Simulation summary

LDA gives HfO₂:Ba (3.12 cat%) in the monoclinic P21/c phase with compensating V_O on 1.56% of sites (epitaxial constraint: polar phase (001), biaxial strain +3%, orientation of lowest energy for this phase, 1 SQS, Hf₃₁BaO₆₃) (remark: not checked against measurements) a mean static permittivity (at fixed strain) of 18.1, a static permittivity normal to the film (at fixed strain, with its long axis in the film's plane and its twofold axis in the film's plane) of 19.7, a mean optical permittivity of 4.94, a lowest principal static permittivity (at fixed strain) of 15.4, a middle principal static permittivity (at fixed strain) of 18.9 and a highest principal static permittivity (at fixed strain) of 19.8.
r2SCAN+rVV10 gives 6.25 cat.% Sr-doped monoclinic (P21/c) HfO₂ with charge-compensating vacancies on 3.12% of the oxygen sites and the dopants filling consecutive cation planes perpendicular to the c axis of the polar phase (no applied stress or strain, modeled with a Hf₃₀Sr₂O₆₂ cell) a mean static permittivity (at fixed strain) of 17.1, a lowest principal static permittivity (at fixed strain) of 14.7, a middle principal static permittivity (at fixed strain) of 17.5 and a highest principal static permittivity (at fixed strain) of 19.0.
PBEsol gives substoichiometric polar Pca2_1 Hf₀.₅Zr₀.₅O₂ with uncompensated oxygen vacancies occupying 1.56% of the O sublattice ((111) film, 0% biaxial strain, one Hf₁₆Zr₁₆O₆₃ SQS) (remark: not checked against measurements) a mean static permittivity (at fixed strain) of 24.2, a static permittivity normal to the film (at fixed strain) of 24.4, a mean optical permittivity of 5.55, a static permittivity along the long axis a (at fixed strain) of 21.4, a static permittivity along b (at fixed strain) of 26.6 and a static permittivity along the polar axis c (at fixed strain) of 24.7.
LDA gives monoclinic (P21/c) Hf0.5Zr0.5O2 with Be on 3.12% of the cation sites and compensating vacancies on 1.56% of the O sites (clamped to the polar phase's (001) plane at +2% biaxial strain, in its own lowest orientation, one quasi-random Zr16Hf15BeO63 cell) (remark: not checked against measurements) a mean static permittivity (at fixed strain) of 18.0, a static permittivity normal to the film (at fixed strain, with its long axis in the film's plane and its twofold axis in the film's plane) of 20.2, a mean optical permittivity of 5.04, a lowest principal static permittivity (at fixed strain) of 15.2, a middle principal static permittivity (at fixed strain) of 18.5 and a highest principal static permittivity (at fixed strain) of 20.2.
LDA predicts that tetragonal (P42/nmc) Hf0.75Zr0.25O2 with Sc on 6.25% of the cation sites and compensating vacancies on 1.56% of the O sites (stress-free, one quasi-random Hf23Zr7Sc2O63 cell) (remark: the same calculation in r2SCAN+rVV10 missed its lab check; functionals disagree widely) has a mean static permittivity (at fixed strain) of 44.5, a lowest principal static permittivity (at fixed strain) of 20.0, a middle principal static permittivity (at fixed strain) of 54.4 and a highest principal static permittivity (at fixed strain) of 59.3.
r2SCAN+rVV10 with PBEsol's Born charges and ε∞ predicts that a TiO₂/HfO₂ superlattice (anatase structure, (100) orientation) (1 and 1 cation planes in turn, stress-free, space group P21/m, the ideal anatase cell's axes, single domain at 0 K and fixed strain) (remark: this method missed its lab check) has a mean static permittivity of 28.5, a static permittivity normal to the layers of 22.5, a static permittivity along a of 22.7, a static permittivity along b of 46.0 and a static permittivity along c of 16.9.
r2SCAN predicts that m-phase ZrO₂ (P21/c) with a germanium content of 12.5% of all cations (stress-free, Zr₂₈Ge₄O₆₄ SQS supercell, one configuration) (remark: the monoclinic phase is strongly distorted) has a mean static permittivity (at fixed strain) of 20.6, a lowest principal static permittivity (at fixed strain) of 16.7, a middle principal static permittivity (at fixed strain) of 21.5 and a highest principal static permittivity (at fixed strain) of 23.6.
PBEsol predicts that polar orthorhombic (Pca21) Hf0.5Zr0.5O2 with La on 6.25% of the cation sites, compensating vacancies on 1.56% of the O sites and uncompensated vacancies on 1.56% of the O sites (stress-free, one quasi-random Hf15Zr15La2O62 cell) (remark: not checked against measurements; the gap is narrow, which makes responses unsure) has a mean static permittivity (at fixed strain) of 27.0, a mean optical permittivity of 6.46, a static permittivity along the long axis a (at fixed strain) of 23.5, a static permittivity along b (at fixed strain) of 29.8 and a static permittivity along the polar axis c (at fixed strain) of 27.8.
r2SCAN predicts that monoclinic (P21/c) Hf0.5Zr0.5O2 with Ge on 9.38% of the cation sites (stress-free, one quasi-random Zr15Hf14Ge3O64 cell) has a mean static permittivity (at fixed strain) of 19.2, a lowest principal static permittivity (at fixed strain) of 16.3, a middle principal static permittivity (at fixed strain) of 19.7 and a highest principal static permittivity (at fixed strain) of 21.6.
PBEsol predicts that m-phase ZrO₂ (P21/c) with a germanium content of 6.25% of all cations (epitaxial constraint: polar phase (111), biaxial strain -1%, orientation of lowest energy for this phase, 1 SQS, Zr₃₀Ge₂O₆₄) (remark: not checked against measurements; the monoclinic phase is strongly distorted) has a mean static permittivity (at fixed strain) of 24.5, a static permittivity normal to the film (at fixed strain, with its long axis at about 55° to the film's normal, its twofold axis at about 55° to the film's normal and the normal within its acute angle) of 22.9, a mean optical permittivity of 5.27, a lowest principal static permittivity (at fixed strain) of 17.8, a middle principal static permittivity (at fixed strain) of 24.2 and a highest principal static permittivity (at fixed strain) of 31.4.
HSE06 gives tetragonal (P42/nmc) Hf₀.₅Zr₀.₅O₂ co-doped with 12.5 at.% Sc and 12.5 at.% Ta (cation basis) (stress-free, Hf₁₂Zr₁₂Sc₄Ta₄O₆₄ SQS supercell, one configuration) (remark: the same calculation in r2SCAN+rVV10 missed its lab check; the tetragonal cell is distorted, and is tetragonal only on average) a mean static permittivity (at fixed strain) of 40.9, a lowest principal static permittivity (at fixed strain) of 19.2, a middle principal static permittivity (at fixed strain) of 38.1 and a highest principal static permittivity (at fixed strain) of 65.5.
PBEsol gives monoclinic P21/c Hf₀.₅Zr₀.₅O₂ (epitaxial constraint: polar phase (011), biaxial strain -3%, orientation of lowest energy for this phase, 1 SQS, Hf₁₆Zr₁₆O₆₄) (remark: not checked against measurements) a mean static permittivity (at fixed strain) of 20.5, a static permittivity normal to the film (at fixed strain, with its long axis at about 45° to the film's normal, its twofold axis in the film's plane and the normal within its acute angle) of 18.9, a mean optical permittivity of 5.11, a lowest principal static permittivity (at fixed strain) of 16.5, a middle principal static permittivity (at fixed strain) of 20.3 and a highest principal static permittivity (at fixed strain) of 24.5.
PBEsol gives the tetragonal (P42/nmc) phase of Hf₀.₅Zr₀.₅O₂ doped with Sc on 6.25% of cation sites, with 1.56% of the O sites vacant for charge compensation (epitaxial constraint: polar phase (001), biaxial strain -2%, orientation of lowest energy for this phase, 1 SQS, Hf₁₅Zr₁₅Sc₂O₆₃) (remark: the same calculation in r2SCAN+rVV10 missed its lab check) a mean static permittivity (at fixed strain) of 43.4, a static permittivity normal to the film (at fixed strain, with its fourfold axis in the film's plane) of 59.3, a lowest principal static permittivity (at fixed strain) of 20.2, a middle principal static permittivity (at fixed strain) of 48.8 and a highest principal static permittivity (at fixed strain) of 61.4.
LDA predicts that monoclinic (P21/c) Hf0.5Zr0.5O2 with Ge on 3.12% of the cation sites and Ti on 3.12% of the cation sites (stress-free, one quasi-random Hf15Zr15GeTiO64 cell) has a mean static permittivity (at fixed strain) of 19.1, a lowest principal static permittivity (at fixed strain) of 15.6, a middle principal static permittivity (at fixed strain) of 19.6 and a highest principal static permittivity (at fixed strain) of 22.0.
PBEsol predicts that monoclinic (P21/c) Hf0.5Zr0.5O2 with Ti on 6.25% of the cation sites (clamped to the polar phase's (111) plane at -1% biaxial strain, in its own lowest orientation, one quasi-random Hf15Zr15Ti2O64 cell) (remark: not checked against measurements; the monoclinic phase is strongly distorted) has a mean static permittivity (at fixed strain) of 24.2, a static permittivity normal to the film (at fixed strain, with its long axis at about 55° to the film's normal, its twofold axis at about 55° to the film's normal and the normal within its acute angle) of 22.2, a mean optical permittivity of 5.22, a lowest principal static permittivity (at fixed strain) of 17.2, a middle principal static permittivity (at fixed strain) of 23.9 and a highest principal static permittivity (at fixed strain) of 31.5.
r2SCAN+rVV10 gives the tetragonal (P42/nmc) phase of Hf₀.₅Zr₀.₅O₂ doped with Sr on 3.12% of cation sites, with 1.56% of the O sites vacant for charge compensation (epitaxial constraint: polar phase (111), biaxial strain -2%, orientation of lowest energy for this phase, 1 SQS, Zr₁₆Hf₁₅SrO₆₃) (remark: this method missed its lab check; the tetragonal cell is distorted, and is tetragonal only on average) a mean static permittivity (at fixed strain) of 28.3, a static permittivity normal to the film (at fixed strain, with its fourfold axis at about 55° to the film's normal) of 29.5, a lowest principal static permittivity (at fixed strain) of 23.3, a middle principal static permittivity (at fixed strain) of 29.5 and a highest principal static permittivity (at fixed strain) of 32.2.
r2SCAN gives tetragonal HfO₂:Sn (P42/nmc, Sn at 12.5% of cations) (stress-free, Hf₂₈Sn₄O₆₄ SQS supercell, one configuration) (remark: the same calculation in r2SCAN+rVV10 missed its lab check; the tetragonal cell is distorted, and is tetragonal only on average) a mean static permittivity (at fixed strain) of 41.8, a lowest principal static permittivity (at fixed strain) of 17.0, a middle principal static permittivity (at fixed strain) of 46.4 and a highest principal static permittivity (at fixed strain) of 62.1.
PBEsol gives SrHfO₃ crystallized in a perovskite lattice (coherent (001) layer, biaxial misfit strain u_m = +3%, single Pnma domain, pseudo-cubic axes ordered a ≤ b, strain-clamped response at 0 K) (remark: not checked against measurements) a mean static permittivity of 50.4, a static permittivity normal to the film of 27.8, a static permittivity along a of 61.7, a static permittivity along b of 61.7 and a static permittivity along c of 27.8.
r2SCAN predicts that lead-doped Hf₀.₅Zr₀.₅O₂ in the polar Pca2_1 phase, Pb on 6.25% of cation sites with compensating V_O on 3.12% of O sites (stress-free, Hf₁₅Zr₁₅Pb₂O₆₂ SQS supercell, one configuration) has a mean static permittivity (at fixed strain) of 24.6, a static permittivity along the long axis a (at fixed strain) of 22.3, a static permittivity along b (at fixed strain) of 25.2 and a static permittivity along the polar axis c (at fixed strain) of 26.4.
r2SCAN+rVV10 predicts that the ferroelectric orthorhombic phase of HfO₂ with 6.25% Si on cation sites, the dopants filling neighbouring cation layers perpendicular to [010] one after another (no applied stress or strain, modeled with a Hf₃₀Si₂O₆₄ cell) (remark: linear only in small fields) has a mean static permittivity (at fixed strain) of 24.4, a static permittivity along the long axis a (at fixed strain) of 19.8, a static permittivity along b (at fixed strain) of 25.3 and a static permittivity along the polar axis c (at fixed strain) of 28.1.
r2SCAN+rVV10 gives ZrO₂:Y,F (P21/c monoclinic) with 6.25% cation-site Y and 3.12% anion-site F (stress-free, Zr₃₀Y₂O₆₂F₂ SQS supercell, one configuration) a mean static permittivity (at fixed strain) of 19.3, a lowest principal static permittivity (at fixed strain) of 16.0, a middle principal static permittivity (at fixed strain) of 20.4 and a highest principal static permittivity (at fixed strain) of 21.5.
r2SCAN+rVV10 with PBEsol's Born charges and ε∞ gives perovskite CaTiO3 with 1 Al for Ti and 1 Nb for Ti in 8 formula units (lowest arrangement found, stress-free, space group P-1, pseudocubic axes a ≤ b ≤ c, single domain at 0 K and fixed strain) (remark: this method missed its lab check; functionals disagree over twofold along one direction; r2SCAN+rVV10 overestimates undoped CaTiO3's permittivity) a mean static permittivity of 209, a static permittivity along a of 181, a static permittivity along b of 211 and a static permittivity along c of 236.
PBEsol gives HfO₂:Lu (6.25 cat%) in the monoclinic P21/c phase with compensating V_O on 1.56% of sites (epitaxial constraint: polar phase (001), biaxial strain 0%, orientation of lowest energy for this phase, 1 SQS, Hf₃₀Lu₂O₆₃) (remark: not checked against measurements) a mean static permittivity (at fixed strain) of 17.9, a static permittivity normal to the film (at fixed strain, with its long axis along the film's normal and its twofold axis in the film's plane) of 15.2, a mean optical permittivity of 4.91, a lowest principal static permittivity (at fixed strain) of 14.9, a middle principal static permittivity (at fixed strain) of 19.1 and a highest principal static permittivity (at fixed strain) of 19.7.
PBEsol predicts that Ca-doped m-Hf₀.₅Zr₀.₅O₂ (space group P21/c), 3.12 cat.% Ca, with 1.56% compensating and 3.12% uncompensated vacancies on the O sites (stress-free, Zr₁₆Hf₁₅CaO₆₁ SQS supercell, one configuration) (remark: not checked against measurements; the gap is narrow, which makes responses unsure) has a mean static permittivity (at fixed strain) of 22.7, a mean optical permittivity of 5.97, a lowest principal static permittivity (at fixed strain) of 17.1, a middle principal static permittivity (at fixed strain) of 21.0 and a highest principal static permittivity (at fixed strain) of 29.9.
HSE06 gives the tetragonal (P42/nmc) phase of Hf₀.₅Zr₀.₅O₂ doped with In on 18.8% of cation sites, with 4.69% of the O sites vacant for charge compensation (stress-free, Hf₁₃Zr₁₃In₆O₆₁ SQS supercell, one configuration) (remark: the same calculation in r2SCAN+rVV10 missed its lab check; the tetragonal cell is distorted, and is tetragonal only on average; nearer to cubic than to tetragonal) a mean static permittivity (at fixed strain) of 31.1, a lowest principal static permittivity (at fixed strain) of 23.2, a middle principal static permittivity (at fixed strain) of 27.8 and a highest principal static permittivity (at fixed strain) of 42.5.
LDA gives aluminum- and vanadium-doped TiO₂ anatase (1 Al and 1 V in place of titanium in 16 formula units) (lowest-energy configuration in the search, zero-stress geometry, symmetry P1, a ≤ b along the parent anatase axes, single-domain crystal at constant strain, 0 K) (remark: the same calculation in r2SCAN+rVV10 missed its lab check; the cell is polar, so this may be a frozen ferroelectric's response) a mean static permittivity of 42.3, a static permittivity along a of 51.6, a static permittivity along b of 46.1 and a static permittivity along c of 29.2.
r2SCAN predicts that tetragonal P42/nmc ZrO₂ (epitaxially strained to the (111) plane of the polar phase at -1% biaxial strain, in its own lowest-energy orientation) (remark: the same calculation in r2SCAN+rVV10 missed its lab check) has a mean static permittivity (at fixed strain) of 59.7, a static permittivity normal to the film (at fixed strain, with its fourfold axis at about 55° to the film's normal) of 80.4, a lowest principal static permittivity (at fixed strain) of 18.0, a middle principal static permittivity (at fixed strain) of 53.0 and a highest principal static permittivity (at fixed strain) of 108.3.
LDA gives Sn:ZrO₂, monoclinic P21/c, with Sn on 3.12% of cation sites and uncompensated V_O on 1.56% of O sites (stress-free, Zr₃₁SnO₆₃ SQS supercell, one configuration) (remark: not checked against measurements) a mean static permittivity (at fixed strain) of 20.3, a mean optical permittivity of 5.44, a lowest principal static permittivity (at fixed strain) of 16.8, a middle principal static permittivity (at fixed strain) of 21.2 and a highest principal static permittivity (at fixed strain) of 23.0.
PBEsol predicts that tetragonal (P42/nmc) Hf0.5Zr0.5O2 with La on 12.5% of the cation sites and compensating vacancies on 3.12% of the O sites (clamped to the polar phase's (001) plane at 0% biaxial strain, in its own lowest orientation, one quasi-random Hf14Zr14La4O62 cell) (remark: the same calculation in r2SCAN+rVV10 missed its lab check; the tetragonal cell is distorted, and is tetragonal only on average) has a mean static permittivity (at fixed strain) of 31.4, a static permittivity normal to the film (at fixed strain, with its fourfold axis in the film's plane) of 32.3, a lowest principal static permittivity (at fixed strain) of 28.8, a middle principal static permittivity (at fixed strain) of 32.4 and a highest principal static permittivity (at fixed strain) of 32.9.
r2SCAN predicts that Al-doped m-ZrO₂ (space group P21/c), 6.25 cat.% Al, with 1.56% compensating and 3.12% uncompensated vacancies on the O sites (stress-free, Zr₃₀Al₂O₆₁ SQS supercell, one configuration) (remark: not checked against measurements) has a mean static permittivity (at fixed strain) of 19.4, a mean optical permittivity of 5.25, a lowest principal static permittivity (at fixed strain) of 16.1, a middle principal static permittivity (at fixed strain) of 20.1 and a highest principal static permittivity (at fixed strain) of 22.2.
HSE06 gives tetragonal (P42/nmc) ZrO2 with Y on 12.5% of the cation sites, Ti on 6.25% of the cation sites and compensating vacancies on 3.12% of the O sites (stress-free, one quasi-random Zr26Y4Ti2O62 cell) (remark: the same calculation in r2SCAN+rVV10 missed its lab check; the tetragonal cell is distorted, and is tetragonal only on average; the cell is held, and may deform if free) a mean static permittivity (at fixed strain) of 35.0, a lowest principal static permittivity (at fixed strain) of 26.6, a middle principal static permittivity (at fixed strain) of 37.0 and a highest principal static permittivity (at fixed strain) of 41.3.
LDA predicts that the P21/c monoclinic phase of HfO₂ with La dopants on 3.12% of cation sites and Nb co-dopants on 3.12% (stress-free, Hf₃₀LaNbO₆₄ SQS supercell, one configuration) has a mean static permittivity (at fixed strain) of 18.3, a lowest principal static permittivity (at fixed strain) of 14.8, a middle principal static permittivity (at fixed strain) of 19.0 and a highest principal static permittivity (at fixed strain) of 21.0.